{"compound": "Ru2Cu3Pt5Al4", "space_group": "Amm2, no. 38", "method": "PBEsol", "average DOS within approximately ±0.4 eV of the Fermi level [states/eV per atom]": 0.669, "Voigt–Reuss–Hill shear modulus [GPa]": 51.93, "Young's modulus (Voigt–Reuss–Hill average) [GPa]": 142.9, "highest phonon frequency at q = 0 for the cell used in the calculation [cm^-1]": 352.3, "energy relative to the composition-weighted average of RuCu4Al2 and RuPt4Al2 in their I4mm forms [meV atom⁻¹]": -120.6, "Poisson's ratio (Hill)": 0.376}
{"compound": "CaNi4Sb2", "space_group": "P4_2/mnm, no. 136", "system": "neutral calcium-site vacancy, 28-atom cell", "method": "PBEsol", "average DOS within approximately ±0.4 eV of the Fermi level [states/eV per atom]": 0.834}
{"compound": "Ca2Pt4GaSi3", "space_group": "C222, no. 21", "system": "substitutional arsenic impurity at the silicon site (5-fold site), 1 in 9", "method": "rev-vdW-DF2", "average DOS within approximately ±0.4 eV of the Fermi level [states/eV per atom]": 0.412}
{"compound": "Mo2C", "space_group": "Pbcn", "system": "B substituting for C, 1 in 8", "method": "PBEsol", "average DOS within approximately ±0.4 eV of the Fermi level [states/eV per atom]": 0.548}
{"compound": "TaW2Mo", "space_group": "Fm-3m", "method": "AM05", "average DOS within approximately ±0.4 eV of the Fermi level [states/eV per atom]": 0.446}
{"compound": "Ti5Ta3C4", "space_group": "R3m, no. 160", "method": "r2SCAN", "average DOS within approximately ±0.4 eV of the Fermi level [states/eV per atom]": 0.605}
{"compound": "inverse perovskite Yb3PbO", "system": "substitutional scandium impurity at the ytterbium site, 4.17% Sc", "method": "optB86b-vdW", "remark": "doubtful", "average DOS within approximately ±0.4 eV of the Fermi level [states/eV per atom]": 0.139}
{"compound": "AgBF5", "space_group": "P4/n, no. 85", "method": "optB86b-vdW", "average DOS within approximately ±0.4 eV of the Fermi level [states/eV per atom]": 0.167}
{"compound": "Ta10W", "space_group": "C2/m, no. 12", "method": "BEEF-vdW", "average DOS within approximately ±0.4 eV of the Fermi level [states/eV per atom]": 1.238}
{"compound": "A15 V3Au", "space_group": "Pm-3n, no. 223", "system": "substitutional lutetium impurity at the gold site, 25% Lu", "method": "r²SCAN+SOC", "average DOS within approximately ±0.4 eV of the Fermi level [states/eV per atom]": 1.220}
{"compound": "Y5Te", "space_group": "P4/mmm", "system": "P substituting for Te, 1 in 4", "method": "HSE06", "average DOS within approximately ±0.4 eV of the Fermi level [states/eV per atom]": 1.135}
{"compound": "TaPd", "space_group": "P4/nmm, no. 129", "system": "substitutional lead impurity at the tantalum site, 1 in 16", "method": "PBEsol", "average DOS within approximately ±0.4 eV of the Fermi level [states/eV per atom]": 0.523}
{"compound": "Ca2TiIr3", "space_group": "P63/mmc", "system": "neutral Ti vacancy, 36-atom cell", "method": "r2SCAN", "average DOS within approximately ±0.4 eV of the Fermi level [states/eV per atom]": 0.630}
{"compound": "Hf5Nb3CN7", "space_group": "Pm, no. 6", "system": "neutral carbon interstitial, 32-atom cell", "method": "HSEsol", "average DOS within approximately ±0.4 eV of the Fermi level [states/eV per atom]": 0.262}
{"compound": "TiMn2", "space_group": "Fd-3m, no. 227", "system": "neutral titanium-site vacancy, 24-atom cell", "method": "PBEsol", "average DOS within approximately ±0.4 eV of the Fermi level [states/eV per atom]": 1.316, "total spin magnetic moment of the cell [μ_B]": 0.000, "maximum local spin moment [μ_B]": 0.000}
{"compound": "Ta3NbV2C6", "space_group": "P4mm, no. 99", "system": "substitutional zirconium impurity at the vanadium site (site 1 of 2), 1 in 8", "method": "r²SCAN-L", "average DOS within approximately ±0.4 eV of the Fermi level [states/eV per atom]": 0.410}
{"compound": "Si2CGe", "space_group": "Pmm2", "method": "GFN1-xTB (tight binding)", "average DOS within approximately ±0.4 eV of the Fermi level [states/eV per atom]": 0.097}
{"compound": "MgZr2N", "space_group": "R3m, no. 160", "system": "neutral interstitial oxygen atom, 28-atom cell", "method": "HSE06", "average DOS within approximately ±0.4 eV of the Fermi level [states/eV per atom]": 0.425}
{"compound": "Pt3Si", "space_group": "Pnma, no. 62", "system": "substitutional copper impurity at the platinum site (site 2 of 2), 1 in 24", "method": "r²SCAN+rVV10", "average DOS within approximately ±0.4 eV of the Fermi level [states/eV per atom]": 0.301}
{"compound": "MoAl5", "space_group": "P6_322, no. 182", "system": "substitutional manganese impurity at the molybdenum site, 1 in 6", "method": "PBEsol", "average DOS within approximately ±0.4 eV of the Fermi level [states/eV per atom]": 0.225}
{"compound": "CaW2B6", "space_group": "Immm", "method": "HSE06", "average DOS within approximately ±0.4 eV of the Fermi level [states/eV per atom]": 0.232}
{"compound": "Y2CdGe2", "space_group": "P4/mbm", "system": "Au substituting for Cd, 1 in 6", "method": "HSE06", "average DOS within approximately ±0.4 eV of the Fermi level [states/eV per atom]": 0.260}
{"compound": "MnFePd2Ni4", "space_group": "Pm, no. 6", "system": "substitutional platinum impurity at the palladium site (site 2 of 4), 25% Pt", "method": "AM05", "average DOS within approximately ±0.4 eV of the Fermi level [states/eV per atom]": 0.866, "spin polarisation near the Fermi level [%]": -20.45, "total spin magnetic moment of the cell [μ_B]": 19.17, "maximum local spin moment [μ_B]": 3.509}
{"compound": "Sc10Ga3Bi3", "space_group": "P-62m, no. 189", "system": "neutral bismuth on the gallium site, 32-atom cell", "method": "PBEsol", "average DOS within approximately ±0.4 eV of the Fermi level [states/eV per atom]": 0.803}